Formula  Functional  Barrier height for holes going from Mg2Si to MnF2 [eV]  Barrier height for electrons going from MnF2 to Mg2Si [eV]
Fm-3m Mg2Si(110) on P42/mnm MnF2(110)  r2SCAN+rVV10 with HSE06 band edges  2.57  -1.71